Calculated properties

(111) surface of iridium with 25% of its fcc hollows occupied by oxygen in a 2×2 superstructure, Br atom (bonded to H, and to Ir of the surface; donating an H bond to O) of intact adsorbed HBr, at a coverage of 0.98/nm² / r2SCAN on r2SCAN+rVV10 geometries (remark: at best metastable, as a reacted form is lower) / atoms-in-molecules (AIM) charge on Br in the ground state: -0.07 e / net Bader charge of the core-ionized bromine atom, core-hole charge included: 0.27 e / ΔN_Bader of the adsorbate (core-hole state minus ground state, overestimates charge transfer): 0.49
hydroxylated monoclinic HfO2(-111), with 2.3 terminal OH and 2.3 bridging OH per nm², Br atom (in Br3Hf; bonded to Hf) of the adsorbed product of the step O-H* + HfBr4 → O-HfBr3* + HBr, coverage 0.76 per nm² / r2SCAN on r2SCAN+rVV10 geometries (remark: the product may have lower forms) / atoms-in-molecules (AIM) charge on Br in the ground state: -0.61 e / net Bader charge of the core-ionized bromine atom, core-hole charge included: 0.12 e / ΔN_Bader of the adsorbate (core-hole state minus ground state, overestimates charge transfer): 0.22
(101)-oriented α-cristobalite SiO₂ with a single-silanol surface concentration of 4.9 × 10¹⁴ cm⁻², Br atom (bonded to Ti; one of 4 alike) of intact adsorbed TiBr4, at a coverage of 0.61/nm² / r2SCAN on r2SCAN+rVV10 geometries / atoms-in-molecules (AIM) charge on Br in the ground state: -0.45 e / net Bader charge of the core-ionized bromine atom, core-hole charge included: 0.14 e / ΔN_Bader of the adsorbate (core-hole state minus ground state, overestimates charge transfer): 0.07 / initial-state Br 3d5/2 CLS range over like atoms (max − min): 0.21 eV
TiSi2 [Fddd], Br migration by the interstitial mechanism, at rest Br takes a site of Si and pushes that atom out, at the highest saddle for diffusion in three dimensions, Br next to 2 Ti and 6 Si, host Si displaced off the lattice sites / r²SCAN / Br Bader charge: -0.85 e / Bader atomic volume of bromine: 18.4 Å3
Rh [Fm-3m], interstitial Br, most stable site, Br next to 6 Rh / r²SCAN / Br Bader charge: -0.02 e / Bader atomic volume of bromine: 12.2 Å3
clean NiAl(110), Br atom (bonded to Al and 2 Ni of the surface; one of 2 alike) of reacted Br2 (split into 2 × Br (on Al and Ni)), at a coverage of 1.08/nm² / r2SCAN on r2SCAN+rVV10 geometries (remark: other products may be lower) / atoms-in-molecules (AIM) charge on Br in the ground state: -0.60 e / net Bader charge of the core-ionized bromine atom, core-hole charge included: -0.09 e / ΔN_Bader of the adsorbate (core-hole state minus ground state, overestimates charge transfer): 0.51
clean RuAl(110), Br atom (bonded to 2 Ru of the surface; one of 2 alike) of reacted Br2 (split into 2 × Br (on Ru)), at a coverage of 1.00/nm² / r2SCAN on r2SCAN+rVV10 geometries (remark: other products may be lower) / atoms-in-molecules (AIM) charge on Br in the ground state: -0.42 e / net Bader charge of the core-ionized bromine atom, core-hole charge included: 0.00 e / ΔN_Bader of the adsorbate (core-hole state minus ground state, overestimates charge transfer): 0.62
O/TiN(111) (1 ML in bulk-continuation N sites, 1/3 of the O present as OH), Br atom (bonded to Hf; accepting an H bond from O; one of 4 alike) of intact adsorbed HfBr4, at a coverage of 1.08/nm² / r2SCAN on r2SCAN+rVV10 geometries (remark: an idealized termination) / atoms-in-molecules (AIM) charge on Br in the ground state: -0.58 e / net Bader charge of the core-ionized bromine atom, core-hole charge included: 0.06 e / ΔN_Bader of the adsorbate (core-hole state minus ground state, overestimates charge transfer): 0.44 / initial-state Br 3d5/2 CLS range over like atoms (max − min): 0.32 eV